Computed values

At the DFT (LDA) level, PbB2ZrO6 (R-3) (at 12 GPa) shows a volume per atom of 10.9 Å³ per atom.